First-principles data

detailed balance with unit sticking on r2SCAN+rVV10//rev-vdW-DF2 gives Si2H6 on the mixed cobalt/silicon-terminated CoSi (100) surface (remark: the same calculation in rev-vdW-DF2 missed its lab check on binding energies; some starts fell apart, so it may be short-lived; the slab's lower magnetic state isn't used) a base-10 logarithm of the desorption rate constant in s⁻¹ at 200 °C of -11.0, a base-10 logarithm of the desorption rate constant in s⁻¹ at 300 °C of -6.1 and a base-10 logarithm of the desorption rate constant in s⁻¹ at 400 °C of -2.7. detailed balance with unit sticking on optB88-vdW//rev-vdW-DF2 gives AlF3 on the mixed aluminum/nickel-terminated NiAl (110) surface (remark: the same calculation in rev-vdW-DF2 missed its lab check on binding energies) a base-10 logarithm of the desorption rate constant in s⁻¹ at 200 °C of -3.3, a base-10 logarithm of the desorption rate constant in s⁻¹ at 300 °C of 0.2 and a base-10 logarithm of the desorption rate constant in s⁻¹ at 400 °C of 2.6. detailed balance with unit sticking on RPBE//rev-vdW-DF2 gives Hdmpd adsorbed on Ru(10-15) (Hdmpd: 2,4-dimethyl-1,3-pentadiene) (remark: the same calculation in rev-vdW-DF2 missed its lab check on binding energies) a base-10 logarithm of the desorption rate constant in s⁻¹ at 200 °C of 2.4, a base-10 logarithm of the desorption rate constant in s⁻¹ at 300 °C of 5.3 and a base-10 logarithm of the desorption rate constant in s⁻¹ at 400 °C of 7.2. detailed balance with unit sticking on rev-vdW-DF2 predicts that adsorbed CuI on Cu(111) (remark: this method missed its lab check on binding energies) has a base-10 logarithm of the desorption rate constant in s⁻¹ at 200 °C of -11.3, a base-10 logarithm of the desorption rate constant in s⁻¹ at 300 °C of -6.6 and a base-10 logarithm of the desorption rate constant in s⁻¹ at 400 °C of -3.3. detailed balance with unit sticking on RPBE//rev-vdW-DF2 gives NbCl5 adsorbed on Si-terminated NbSi2(10-12) (remark: the same calculation in rev-vdW-DF2 missed its lab check on binding energies) a base-10 logarithm of the desorption rate constant in s⁻¹ at 200 °C of 10.1, a base-10 logarithm of the desorption rate constant in s⁻¹ at 300 °C of 11.5 and a base-10 logarithm of the desorption rate constant in s⁻¹ at 400 °C of 12.5. detailed balance with unit sticking on r2SCAN+rVV10//rev-vdW-DF2 predicts that atomic Br adsorbed on Si-terminated C54-TiSi2(111) (remark: the same calculation in rev-vdW-DF2 missed its lab check on binding energies) has a base-10 logarithm of the desorption rate constant in s⁻¹ at 200 °C of -16.6, a base-10 logarithm of the desorption rate constant in s⁻¹ at 300 °C of -11.3 and a base-10 logarithm of the desorption rate constant in s⁻¹ at 400 °C of -7.6. detailed balance with unit sticking on r2SCAN+rVV10//rev-vdW-DF2 predicts that HCl adsorbed on Si-terminated TiSi(210) (axes b < c < a) (remark: the same calculation in rev-vdW-DF2 missed its lab check on binding energies) has a base-10 logarithm of the desorption rate constant in s⁻¹ at 200 °C of 9.5, a base-10 logarithm of the desorption rate constant in s⁻¹ at 300 °C of 10.3 and a base-10 logarithm of the desorption rate constant in s⁻¹ at 400 °C of 10.8. detailed balance with unit sticking on RPBE//rev-vdW-DF2 gives O2 adsorbed on Si/Ti-terminated Ti5Si3(0001) (remark: the same calculation in rev-vdW-DF2 missed its lab check on binding energies; its magnetic state may differ from rev-vdW-DF2's; the program warned about an electronic state; some starts fell apart, so it may be short-lived) a base-10 logarithm of the desorption rate constant in s⁻¹ at 200 °C of -2.4, a base-10 logarithm of the desorption rate constant in s⁻¹ at 300 °C of 0.9 and a base-10 logarithm of the desorption rate constant in s⁻¹ at 400 °C of 3.2. detailed balance with unit sticking on rev-vdW-DF2 predicts that CH2NH adsorbed on the Si-terminated Mo3Si(110) surface (remark: this method missed its lab check on binding energies) has a base-10 logarithm of the desorption rate constant in s⁻¹ at 200 °C of 0.6, a base-10 logarithm of the desorption rate constant in s⁻¹ at 300 °C of 3.6 and a base-10 logarithm of the desorption rate constant in s⁻¹ at 400 °C of 5.7. detailed balance with unit sticking on r2SCAN+rVV10//rev-vdW-DF2 gives cyclo[C(CH2CH3)CH2CH2CHCHCH] adsorbed on Mo(111) (remark: the same calculation in rev-vdW-DF2 missed its lab check on binding energies) a base-10 logarithm of the desorption rate constant in s⁻¹ at 200 °C of -12.6, a base-10 logarithm of the desorption rate constant in s⁻¹ at 300 °C of -7.2 and a base-10 logarithm of the desorption rate constant in s⁻¹ at 400 °C of -3.4. detailed balance with unit sticking on optB88-vdW//rev-vdW-DF2 gives atomic F adsorbed on Ir(111) (remark: the same calculation in rev-vdW-DF2 missed its lab check on binding energies) a base-10 logarithm of the desorption rate constant in s⁻¹ at 200 °C of -23.7, a base-10 logarithm of the desorption rate constant in s⁻¹ at 300 °C of -17.1 and a base-10 logarithm of the desorption rate constant in s⁻¹ at 400 °C of -12.4. detailed balance with unit sticking on optB88-vdW//rev-vdW-DF2 predicts that Al(CH3)2F on the mixed aluminum/rhodium-terminated RhAl (110) surface (remark: the same calculation in rev-vdW-DF2 missed its lab check on binding energies) has a base-10 logarithm of the desorption rate constant in s⁻¹ at 200 °C of 1.2, a base-10 logarithm of the desorption rate constant in s⁻¹ at 300 °C of 4.2 and a base-10 logarithm of the desorption rate constant in s⁻¹ at 400 °C of 6.2.